Experiment gives ScAlO3 (Pnma) a density of 4.28 g/cm³ (perovskite).
Q: What does r²SCAN0 give for orthorhombic perovskite scandium aluminate?
A: The theoretical direct band gap is 7.97 eV, the D_calc is 4.37 g/cm³ and the E_compound − E_competing phases is 15 meV/atom.

Q: What does HSE06 give for SnTa2O6 (C2/c)?
A: The theoretical direct band gap is 3.09 eV.

Task: estimate the HSE06 result for Cs2BaZn4Ga4Sb8O32 (P-4).
Answer: theoretical direct band gap 3.53 eV

Task: estimate the r²SCAN+rVV10 result for AlAsO3 (C2/c).
Answer: theoretical direct band gap 4.62 eV

Q: What does HSE06 give for Ga2BAs3 (Cc)?
A: The theoretical direct band gap is 1.81 eV and the theoretical band gap including spin-orbit coupling is 1.50 eV.

Task: estimate the HSE06 result for Ga2MgTe4 (I-4).
Answer: theoretical direct band gap 2.37 eV, D_calc 4.89 g/cm³ and E_compound − E_competing phases -10 meV/atom

Q: What does HSE06 give for Cu4RaSe3 (Cmcm)?
A: The theoretical direct band gap is 0.83 eV.

Task: estimate the HSE06 result for Ce3CmO8 (Pm-3m).
Answer: theoretical direct band gap 1.74 eV